{"compound": "Mg2 S4 Zr1", "space_group": "P4₁22, #91", "method": "r2SCAN", "average Bader volume per Mg atom [Å3]": 6.1, "average Bader volume per Zr atom [Å3]": 12.4, "average Bader volume per S atom [Å3]": 31.8}
{"compound": "P1 S3 Sc8 Se3", "space_group": "R3̄m, #166", "method": "r2SCAN", "average Bader volume per Sc atom [Å3]": 13.2, "average Bader volume per P atom [Å3]": 26.4, "average Bader volume per Se atom [Å3]": 29.6, "average Bader volume per S atom [Å3]": 25.8}
{"compound": "Ga8 Mo3", "space_group": "C2/m, #12", "method": "r2SCAN", "average Bader volume per Mo atom [Å3]": 16.8, "average Bader volume per Ga atom [Å3]": 14.4}
{"compound": "La1 Rh1 Zn11", "space_group": "C2/m, #12", "method": "r2SCAN", "average Bader volume per La atom [Å3]": 21.7, "average Bader volume per Rh atom [Å3]": 18.4, "average Bader volume per Zn atom [Å3]": 14.9}
{"compound": "Ba3 Ni1 Sr1", "space_group": "Pm3̄m, #221", "method": "r2SCAN", "average Bader volume per Ba atom [Å3]": 43.0, "average Bader volume per Sr atom [Å3]": 80.7, "average Bader volume per Ni atom [Å3]": 39.7}
{"compound": "Al1 Pt9 V2", "space_group": "P4/mmm, #123", "method": "r2SCAN", "average Bader volume per V atom [Å3]": 9.1, "average Bader volume per Pt atom [Å3]": 17.1, "average Bader volume per Al atom [Å3]": 5.4}
{"compound": "Y5 Zn4 Zr1", "space_group": "P4/mmm, #123", "method": "r2SCAN", "average Bader volume per Y atom [Å3]": 18.2, "average Bader volume per Zr atom [Å3]": 35.6, "average Bader volume per Zn atom [Å3]": 27.8}
{"compound": "LaPdSn2", "space_group": "Cmcm", "method": "r2SCAN", "average Bader volume per La atom [Å3]": 24.7, "average Bader volume per Pd atom [Å3]": 22.8, "average Bader volume per Sn atom [Å3]": 27.0}
{"compound": "Nb1 O4 V1", "space_group": "C2/c, #15", "method": "r²SCAN+U", "average Bader volume per Nb atom [Å3]": 8.9, "average Bader volume per V atom [Å3]": 7.9, "average Bader volume per O atom [Å3]": 11.1}
{"compound": "Ag1 La2 Mn1 Se5", "space_group": "Cmcm, #63", "method": "r2SCAN", "average Bader volume per Ag atom [Å3]": 20.0, "average Bader volume per La atom [Å3]": 21.9, "average Bader volume per Mn atom [Å3]": 11.9, "average Bader volume per Se atom [Å3]": 28.6}
{"compound": "Ag2 N1 Sr5", "space_group": "Fmmm, #69", "method": "r²SCAN+rVV10", "average Bader volume per Sr atom [Å3]": 31.3, "average Bader volume per Ag atom [Å3]": 46.9, "average Bader volume per N atom [Å3]": 21.7}
{"compound": "LiSr2IO6", "space_group": "C2/m", "method": "r2SCAN", "average Bader volume per Li atom [Å3]": 3.0, "average Bader volume per Sr atom [Å3]": 16.0, "average Bader volume per I atom [Å3]": 8.0, "average Bader volume per O atom [Å3]": 13.5}